Q: What does DFT (PBEsol) give for CdHgSeTe (Pmm2, No. 25) (+2% biaxial strain in the (010) plane)?
A: The atomic volume is 32.1 Å³/atom.

Task: estimate the AM05 result for La2Rh4GaAl3 (P-4m2).
Answer: atomic volume 18.4 Å³/atom

Task: estimate the PET-OMat-S (machine-learned potential) result for NbSi2 (P6/mmm).
Answer: E_f -0.06 eV atom⁻¹
When NbSi2 (P6222) is measured, the formation enthalpy is -138 kJ/mol (298 K).

Task: estimate the r2SCAN meta-GGA result for Au2Nb (P6/mmm, No. 191).
Answer: E_f -0.17 eV atom⁻¹

Q: What does DFT-LDA give for Sn6SiC (P3m1)?
A: The computed energy gap is 0.00 eV.

Task: estimate the HSE06 hybrid DFT result for CoLaPb6 (P4/mmm, No. 123).
Answer: atomic volume 29.2 Å³/atom

Task: estimate the GFN1-xTB (tight binding) result for GeSi5 (P3m1, No. 156) (+2.4% uniaxial strain along [11-20]).
Answer: energy relative to the unstrained structure 4.678 meV atom⁻¹ and uniaxial tensile stress (negative in compression) 2.740 GPa

Q: What does rev-vdW-DF2 give for HfSn2PtS8 (P3m1) (+3.6% biaxial strain in the (0001) plane, other dimensions held)?
A: The strong-absorption onset (α = 10 μm⁻¹) is 1.609 eV, the R(589 nm) is 36.56 %, the refractive index at 589 nm is 3.773, the extinction coefficient at 589 nm is 1.004, the refractive index at 193 nm is 2.375 and the extinction coefficient at 193 nm is 2.080.

Task: estimate the DFT (PBEsol) result for RuRhNi3Al5 (P4mm).
Answer: atomic volume 12.3 Å³/atom

Q: What does DFT (PBEsol) give for Ga4InP3Sb2 (Imm2, No. 44) (+1.6% uniaxial strain along [001])?
A: The atomic volume is 24.4 Å³/atom.

Q: What does PET-OMat-S (machine-learned potential) give for Ba6MgCu (I4/mmm)?
A: The bulk elastic modulus is 11 GPa.

Task: estimate the HSE06+D3 result for FIrSe (P3m1, No. 156).
Answer: computed lowest direct bandgap 3.039 eV, Hill shear modulus 28.64 GPa, VRH-averaged elastic modulus E 71.57 GPa, elastic stiffness coefficient c11 180.9 GPa, elastic stiffness coefficient c12 56.36 GPa and elastic stiffness coefficient c13 19.73 GPa

Q: What does MACE-MPA-0 (machine-learned potential) give for TiV5Mo2 (I4/mmm)?
A: The Hill shear modulus is 29.50 GPa, the VRH-averaged elastic modulus E is 84.10 GPa, the elastic stiffness coefficient c11 is 290.5 GPa, the elastic stiffness coefficient c12 is 139.2 GPa, the elastic stiffness coefficient c13 is 135.0 GPa and the elastic stiffness coefficient c33 is 293.5 GPa.

Task: estimate the DFT (PBEsol) result for AsTe (Fm-3m, No. 225).
Answer: atomic volume 24.9 Å³/atom

Task: estimate the B3LYP result for CdLa2MnO6 (R-3, No. 148) (on the lattice of MgLa2MnO6).
Answer: net spin moment 0.30 μB per atom

Q: What does HISS give for Mn2MoN (R3m, No. 160) (+2% biaxial strain in the (11-20) plane)?
A: The net spin moment is 1.47 μB per atom.